Within r²SCAN, Pt diffusing by the vacancy mechanism in hafnium diboride (space group P6/mmm, no. 191) (substituting for Hf, as a complex with a vacant Hf site) is found to have a Bader charge on Pt in the most stable configuration of -0.36 e, a μ(Pt) in the lowest-energy state of 0 Bohr magnetons, a ground-state relaxation volume of -1.2 Å3, a minimum Pt-B distance in the ground state of 2.18 angstrom and a minimum Pt-Hf distance in the ground state of 2.82 angstrom.

Within r²SCAN, Pt_i migration in N2TaTi (space group I4_1/amd, no. 141) (alloy with an ordered atomic arrangement) is found to have a Bader charge on Pt at the saddle point of -0.24 e, a local magnetic moment on Pt in the transition state of 0 Bohr magnetons, a relaxation volume at the saddle point of 28.5 Å3, a minimum Pt-N distance at the transition state of 1.95 angstrom, a minimum Pt-Ti distance at the transition state of 2.21 angstrom and a minimum Pt-Ta distance at the transition state of 2.36 angstrom.

Within r2SCAN on r2SCAN+rVV10 geometries, a surface Pt atom (bonded to 9 Pt, and to Si of the adsorbate; 0.2 Å above the adsorbate-free surface's top heavy atom) beside reacted SiMe3(NHSiMe3) (split into C5H16NSi2 (on Pt) and CH3 (on Pt)) on clean Pt(111) (at a coverage of 0.94/nm²) (remark: other products may be lower) is found to have a ground-state Bader charge of Pt of -0.57 e and a Q_Bader of Pt (final state, incl. core-hole charge) of -0.45 e.

Pt_i migration in hafnium carbide (space group Fm-3m, no. 225) was studied in r²SCAN, where its Bader charge on Pt in the most stable configuration equals -1.26 e, its μ(Pt) in the lowest-energy state equals 0 Bohr magnetons, its ground-state relaxation volume equals 23.7 Å3, its minimum Pt-C distance in the ground state equals 2.15 angstrom and its minimum Pt-Hf distance in the ground state equals 2.54 angstrom.